* Ti$_{3}$Hf$_{2}$CN$_{4}$ (space group I4mm, no. 107), -3% biaxial strain in the (110) plane, other dimensions held: CHGNet 0.3.0 (machine-learned potential) ΔE vs. the undeformed cell 32.86 meV/atom, mean biaxial stress (tension positive) -18.08 GPa
* C$_{3}$H$_{5}$N$_{9}$ (space group P$\bar{1}$, no. 2), +1.5% biaxial strain in the (001) plane: r2SCAN+D3(BJ) ΔE vs. the undeformed cell 0.566 meV/atom, mean biaxial stress (tension positive) 0.518 GPa
* TiHfGe$_{2}$O$_{8}$ (space group I$\bar{4}$, no. 82), +0.8% biaxial strain in the (001) plane: rSCAN ΔE vs. the undeformed cell 1.885 meV/atom, mean biaxial stress (tension positive) 4.107 GPa
* B1 CdS, +3.6% biaxial strain in the (111) plane, other dimensions held: LDA ΔE vs. the undeformed cell 29.41 meV/atom, mean biaxial stress (tension positive) 6.251 GPa
* GaIn$_{5}$P$_{3}$Sb$_{3}$ (space group P3m1, no. 156), +2.4% uniaxial strain along [0001]: GGA-PBEsol ΔE vs. the undeformed cell 4.546 meV/atom, uniaxial stress σ (positive in tension) 2.130 GPa
* CuAuK$_{2}$Se$_{2}$ (space group C2/m, no. 12), +1.5% biaxial strain in the (010) plane, other dimensions held: GGA-PBEsol ΔE vs. the undeformed cell 2.311 meV/atom, mean biaxial stress (tension positive) 0.848 GPa
* GaY$_{3}$O$_{6}$ (space group Cmc2$_{1}$, no. 36), +2% biaxial strain in the (001) plane, other dimensions held: GGA-PBEsol ΔE vs. the undeformed cell 9.716 meV/atom, mean biaxial stress (tension positive) 5.976 GPa
* YLaO$_{3}$ (space group R$\bar{3}$, no. 148), +0.75% biaxial strain in the (11-20) plane: GGA-PBEsol ΔE vs. the undeformed cell 0.919 meV/atom, mean biaxial stress (tension positive) 1.236 GPa